rev-vdW-DF2 run on CrNbS2Se2 (P2/m), +2.4% uniaxial strain along [010] finished: density of states within about 0.2 eV of the Fermi energy = 0.449 states/eV per atom, spin polarisation of the electronic states near the Fermi level = 21.77 %, highest spin moment of any atom = 2.462 Bohr magnetons, strain energy per atom = 3.801 meV per atom, uniaxial stress (+ tensile, − compressive) = 2.581 GPa
MACE-MPA-0 (machine-learned potential) run on PdCoMn (I4mm, No. 107) (remark: doubtful: it relaxed to a cell whose proportions differ from the given one's by over 8%) finished: ΔE_f = 0.02 eV/atom
DFT-r2SCAN run on MoNbS3 (P2_1/m, No. 11), strained +2.25% in shear between [001] and [010] finished: density of states within about 0.2 eV of the Fermi energy = 0.326 states/eV per atom, strain energy per atom = 1.613 meV per atom, σ_shear = 1.314 GPa
PBE+D3(BJ) run on In4P3Cl3 (P-1, No. 2), biaxially strained by +1% in the (001) plane finished: volume per atom = 24.9 Å³ per atom
rev-vdW-DF2 run on ScGe2BiSe5 (P3m1, No. 156), +2% biaxial (0001) strain at constant perpendicular cell length finished: strain energy per atom = 5.259 meV per atom, avg. in-plane stress (+ = tension) = 1.694 GPa
PET-OMat-S (machine-learned potential) run on Sn2Ni3Au2 (Cm, No. 8) (remark: without LO-TO splitting) finished: ω_max(Γ) = 237 cm^-1
rev-vdW-DF2 run on ordered NbW0.5Mo0.5S4 (Pmm2, No. 25) finished: density of states within about 0.4 eV of the Fermi energy = 0.388 states/eV per atom
Stillinger-Weber (force field) run on Zn2CdTe3 (Cm, No. 8), Cm ordering, 44% unlike pairs finished: shear modulus (VRH average) = 21.72 GPa, Young's modulus E in the Hill approximation = 57.24 GPa, polycrystalline Poisson's ratio ν (Hill average) = 0.318, polycrystalline longitudinal sound velocity = 3.760 km s⁻¹, shear sound speed (polycrystalline) = 1.943 km s⁻¹, θ_D from the mean sound velocity = 208.2 K
DFT-PBEsol run on CdMnTe2 (R3m, No. 160), AFM, alternating (10-10) planes finished: mass density = 5.532 g/cm³, average nearest-neighbor distance ⟨d_NN⟩ = 2.703 Å
DFT (LDA) run on CSi3O8 (C2/m) finished: electron band mass = 0.84 m0
MACE-MPA-0+D3(BJ) (machine-learned potential) run on cubic perovskite TiPbO3 finished: ΔE_f = -2.50 eV/atom [experiment: TiPbO3 (macedonite, P4mm): formation enthalpy -1198.7 kJ/mol, or -2.4847 eV/atom (298.15 K)]
PBE+D3(BJ) run on Ag (Fm-3m) finished: density of states within about 0.2 eV of the Fermi energy = 0.265 states/eV per atom, mean Fermi speed = 14.16 10⁵ m/s, shear modulus (VRH average) = 34.54 GPa, Young's modulus E in the Hill approximation = 93.95 GPa, stiffness matrix element C11 = 136.1 GPa, stiffness matrix element C12 = 99.79 GPa [experiment: shear modulus 30 GPa (fcc), Young's modulus 83 GPa (fcc), C11 124 GPa (fcc, 298 K), C12 90.7 GPa (single crystal)]